First-principles data

compound & space group & case & method & remark & result \\
\hline
a-InZnO (In:Zn = 1:1) & - & H atom (of a hydroxyl; nearest O at 0.986 and 1.74 Å; its O has In at 2.16 Å (which has 6 O), In at 2.18 Å (5 O)) at interstitial H (charge -1; as a hydroxyl; nearest metals In at 2.6 Å, In at 2.6 Å, Zn at 2.7 Å, In at 2.7 Å and In at 2.9 Å) & LAK on r²SCAN geometries & such values missed their lab check, which had only other elements; a learned potential made the glass; it may ionize in a larger cell; metals trap two of the electrons, and in HSE06 such forms are almost never as stable as charge +1 & quadrupole coupling C_Q of ²H 0.233 MHz; field-gradient asymmetry η 0.07 \\
Mo2IrB2 & Pnnm & r2SCAN structure, axes c < a < b & r²SCAN with spin–orbit coupling & - & ballistic conductance per area (across the (001) plane) 0.431 ×10¹⁵ S/m²; ballistic conductance per area (across the (100) plane) 0.341 ×10¹⁵ S/m²; ballistic conductance per area (across the (010) plane) 0.502 ×10¹⁵ S/m²; ballistic conductance per area (across the (110) plane) 0.430 ×10¹⁵ S/m²; ballistic conductance per area (across the (101) plane) 0.419 ×10¹⁵ S/m²; ballistic conductance per area (across the (011) plane) 0.445 ×10¹⁵ S/m² \\